Computed values

Within r2SCAN, antipolar orthorhombic ZrO$_2$ is found to have a Zr root mean square displacement (1D RMSD) at 0 K of 0.031 Å and an O root mean square displacement (1D RMSD) at 0 K of 0.054 Å. FrSbBrF3 (space group P-1) was studied in r2SCAN, where its Fr root mean square displacement (1D RMSD) at 0 K equals 0.047 Å, its Sb root mean square displacement (1D RMSD) at 0 K equals 0.046 Å, its Br root mean square displacement (1D RMSD) at 0 K equals 0.063 Å and its F root mean square displacement (1D RMSD) at 0 K equals 0.078 Å.